DFT results

Compound, System, Functional, Remark, Result
reaction Ru(C6H6)(chd)* + O* → Ru(C6H6)* + cyclo[CH(O)CH2CH2CHCHCH]* on Ru(0001) precovered with 5.0 O per nm², "1.59 nm² cell, chd: 1,3-cyclohexadiene", harmonic transition-state theory on rev-vdW-DF2, "this method missed its lab check on clean surfaces' barriers; only an estimate, as no saddle converged; may be too fast, as any rise to the separated fragments isn't counted", base-10 logarithm of the per-site forward rate constant in s⁻¹ at 200 °C and unit coverages -35.5; base-10 logarithm of the per-site forward rate constant in s⁻¹ at 300 °C and unit coverages -26.9; base-10 logarithm of the per-site forward rate constant in s⁻¹ at 400 °C and unit coverages -20.9
"loss of one H atom from adsorbed CH3CHCH2 to the Mo(110) surface, leaving CH2CHCH2* and H*", -, harmonic transition-state theory on RPBE//rev-vdW-DF2, -, "200 °C forward rate constant, log10(k/s⁻¹) 9.3; 300 °C forward rate constant, log10(k/s⁻¹) 10.0; 400 °C forward rate constant, log10(k/s⁻¹) 10.4; 300 °C reverse rate constant per site at unit coverages, log10(k/s⁻¹) 5.3; log10 of the reactive sticking coefficient at 300 °C -1.4"